Simulation summary

formula, space group, system, theory, workfunction [eV]
Zr₂Ta₂C₃, No. 12, (001) face, r2SCAN, 3.9